Q: What does HSE06 ΔSCF on r²SCAN geometries give for an O atom (neighbours Zn at 1.88 Å (which has 4 O), Zn at 1.90 Å (4 O), In at 2.15 Å (5 O); 3.49 Å from the defect) at an O vacancy holding one H (charge -1; as H on metal; the missing O was bonded to 3 In and 1 Zn; nearest metals In at 2.0 Å, Zn at 2.4 Å, In at 2.4 Å, In at 2.5 Å and Zn at 2.9 Å) in amorphous oxide with a metal composition of In:Ga:Zn = 2:1:3 (remark: not checked against measurements; a learned potential made the glass; metals trap two of the electrons, and in HSE06 such forms are almost never as stable as charge +1; includes a lasting rearrangement of the glass; without the cell's charged background, about 0.2 eV higher per unit of positive charge)?
A: The O 1s core-level binding energy shift relative to the O average in the defect-free film is -0.45 eV.

Task: estimate the HSE06 ΔSCF on r²SCAN geometries result for an O atom (of a hydroxyl; neighbours Ga at 1.93 Å (which has 5 O), Zn at 1.98 Å (4 O), Zn at 2.31 Å (5 O); H at 0.972 Å; 0.97 Å from the defect) at interstitial H (charge -1; as a hydroxyl; nearest metals Zn at 2.4 Å, Ga at 2.4 Å, Zn at 2.4 Å, Zn at 2.6 Å and Ga at 3.2 Å) in amorphous Ga-Zn-O with Ga:Zn = 1:1 (remark: a learned potential made the glass; metals trap two of the electrons; includes a lasting rearrangement of the glass; without the cell's charged background, about 0.2 eV higher per unit of positive charge).
Answer: O 1s core-level binding energy shift relative to the O average in the defect-free film 1.67 eV

Q: What does PBEsol ΔSCF on r²SCAN geometries give for the Ge-Al pair (Ge_La–Al_La) in hexagonal lanthanum oxide (charge -3, atom: O with 1 Al at 1.80 Å and 3 La at 2.51 to 2.62 Å, 1.8 Å from the defect) (remark: such values missed their lab check)?
A: The O 1s binding energy shift with respect to the corresponding site in the pristine bulk is 0.11 eV and the O 1s binding energy minus its site-averaged value in the defect-free lattice is 0.24 eV.

Q: What does HSE06 ΔSCF give for an O atom (bonded to 1 H at 0.97 Å and 2 Al at 1.83 to 1.90 Å; bonded to the added H; 1.7 Å into the amorphous Al2O3 from the interface) at W on In's site with added H (charge +4; at the interface) in a stack of amorphous Al2O3 on bixbyite In2O3(001) (remark: atoms' shifts narrowly missed their lab check; one small model of the interface; includes a wider rearrangement of the stack; includes this model's interface dipole)?
A: The core-level O 1s binding-energy shift (relative to the mean line inside the bixbyite In2O3 without the defect) is 3.89 eV.

Q: What does HSE06 ΔSCF on r²SCAN geometries give for an O atom (neighbours Zn at 1.96 Å (which has 5 O), Zn at 2.00 Å (4 O), In at 2.10 Å (5 O), In at 2.35 Å (6 O)) in amorphous In-Zn-O with In:Zn = 1:5 (defect-free, quenched sample 6) (remark: not checked against measurements; a learned potential made the glass)?
A: The O 1s core-level binding energy shift relative to the O average in the defect-free film is -0.23 eV.

Q: What does HSE06 ΔSCF on r²SCAN+rVV10 geometries give for an O atom (in C5H7O2, which has no bond to the surface; bonded to C; accepting 3 H bonds from N; one of 2 alike) of reacted acetylacetone (enol) (split into C5H7O2 (with no bond to the surface) and H (on N)) on (NH2 + H)/GaN(10-10) (one Ga-NH2 bond per top Ga, one N-H bond per top N) (coverage 1.01 per nm²) (remark: not checked against measurements; other products may be lower)?
A: The ΔBE(O 1s) relative to gas-phase acacH (O bonded to C) is -2.31 eV.

Q: What does PBEsol ΔSCF on r²SCAN geometries give for P on Si's site next to interstitial H in HfSiO4 (space group I41/amd) (charge 0, atom: O with 1 P at 1.63 Å and 2 Hf at 2.12 to 2.17 Å, 1.6 Å from the defect) (remark: such values missed their lab check)?
A: The O 1s core-level binding energy shift from the defect-free crystal is 0.12 eV.

Task: estimate the r²SCAN ΔSCF result for an O atom (neighbours Zn at 1.96 Å (which has 4 O), In at 2.10 Å (6 O), In at 2.22 Å (5 O); 2.36 Å from the defect) at an O vacancy with one H 4.4 Å away (charge -1; as H on metal; the missing O was bonded to 2 In and 2 Zn; the metals nearest to the vacant site are In at 1.8 Å, In at 2.0 Å, Zn at 2.2 Å, Zn at 3.2 Å and In at 3.5 Å) in amorphous In-Zn-O with In:Zn = 2:1 (remark: not checked against measurements; a learned potential made the glass; the structure isn't a minimum in HSE06; it may ionize in a larger cell; metals trap two of the electrons, and in HSE06 such forms are almost never as stable as charge +1; without the cell's charged background, about 0.2 eV higher per unit of positive charge).
Answer: O 1s core-level binding energy shift relative to the O average in the defect-free film -1.08 eV

Q: What does HSE06 ΔSCF give for an O atom (bonded to 1 H at 1.01 Å, 1 Al at 1.84 Å and 1 Hf at 2.09 Å; bonded to the added H; 0.4 Å into the amorphous HfO2 from the interface) at interstitial H (charge +1; 0.6 Å into the amorphous HfO2 from the interface) in a stack of amorphous Al2O3 capped with amorphous HfO2 (remark: atoms' shifts narrowly missed their lab check; one small model of the interface; includes a wider rearrangement of the stack)?
A: The core-level shift (CLS) of O 1s from its mean binding energy inside the pristine (defect-free) amorphous HfO2 is 2.16 eV.

Task: estimate the r²SCAN ΔSCF result for an O atom (neighbours Ga at 1.85 Å (which has 4 O), Ga at 1.91 Å (4 O), Ga at 2.05 Å (4 O); 2.38 Å from the defect) at an O vacancy holding two H (charge 0; as two H on metals; the missing O was bonded to 3 Ga and 1 Zn; nearest metals Ga at 1.7 Å, Ga at 2.0 Å, Ga at 2.4 Å, Zn at 2.7 Å and Ga at 3.5 Å) in amorphous In-Ga-Zn oxide (In:Ga:Zn = 1:4:1) (remark: not checked against measurements; a learned potential made the glass).
Answer: O 1s core-level binding energy shift relative to the O average in the defect-free film 0.56 eV

Q: What does HSE06 ΔSCF give for an O atom (bonded to 4 Zr at 2.15 to 2.68 Å; 5.1 Å from the defect's centre; 5.1 Å into the amorphous ZrO2 from the other interface) at an O vacancy (charge 0; 5.6 Å into the amorphous ZrO2 from the interface) in a stack of amorphous Al2O3 capped with amorphous ZrO2 (remark: atoms' shifts narrowly missed their lab check; one small model of the interface)?
A: The O 1s BE shift vs. the same atom without the defect is -0.09 eV.

Task: estimate the HSE06 ΔSCF on r²SCAN geometries result for an O atom (neighbours Zn at 1.94 Å (which has 3 O), In at 2.14 Å (6 O), In at 2.14 Å (6 O); 2.99 Å from the defect) at an O vacancy with one H 2.9 Å away (charge -1; as H on metal; the missing O was bonded to 3 In and 1 Zn; the metals nearest to the vacant site are In at 1.9 Å, In at 2.1 Å, Zn at 2.2 Å, In at 2.2 Å and In at 3.6 Å) in amorphous oxide with a metal composition of In:Ga:Zn = 4:1:1 (remark: not checked against measurements; a learned potential made the glass; it may ionize in a larger cell; metals trap two of the electrons, and in HSE06 such forms are almost never as stable as charge +1; without the cell's charged background, about 0.2 eV higher per unit of positive charge).
Answer: O 1s core-level binding energy shift relative to the O average in the defect-free film -0.79 eV

Q: What does PBEsol ΔSCF on r²SCAN geometries give for the H-Sr pair (H_i–Sr_Hf) in HZO (space group Pc, No. 7) (polar orthorhombic phase, Hf and Zr in alternate (001) planes, charge -1, atom: O with 1 Zr at 1.99 Å, 1 Hf at 2.02 Å and 1 Sr at 2.26 Å, 2.3 Å from the defect) (remark: such values missed their lab check)?
A: The O 1s binding energy shift with respect to the corresponding site in the pristine bulk is -0.60 eV and the O 1s binding energy minus its site-averaged value in the defect-free lattice is -0.83 eV.

Task: estimate the r²SCAN ΔSCF on HSE06 geometries result for an O atom (bonded to 3 Al at 1.75 to 1.82 Å; 3.5 Å from the defect's centre; 3.4 Å into the amorphous Al2O3 from the interface) at an O vacancy with added 2 H (charge +2; 0.4 Å into the amorphous Al2O3 from the interface) in a stack of amorphous SiO2 capped with amorphous Al2O3 (remark: atoms' shifts narrowly missed their lab check; one small model of the interface; includes a wider rearrangement of the stack).
Answer: O 1s BE shift vs. the same atom without the defect 1.96 eV

Task: estimate the PBEsol ΔSCF on r²SCAN geometries result for the La-Al pair (La_Zr–Al_Zr) in monoclinic zirconia (charge -2, atom: O with 1 Al at 1.84 Å, 1 Zr at 2.07 Å and 1 La at 2.32 Å, 1.8 Å from the defect) (remark: such values missed their lab check).
Answer: O 1s binding energy shift with respect to the corresponding site in the pristine bulk -0.86 eV and O 1s binding energy minus its site-averaged value in the defect-free lattice -1.08 eV

Task: estimate the HSE06 ΔSCF on r²SCAN geometries result for an O atom (neighbours Ga at 1.82 Å (which has 4 O), Ga at 1.87 Å (4 O), Ga at 2.06 Å (5 O)) in amorphous Ga-Zn-O with Ga:Zn = 5:1 (defect-free, quenched sample 3) (remark: not checked against measurements; a learned potential made the glass).
Answer: O 1s core-level binding energy shift relative to the O average in the defect-free film 0.37 eV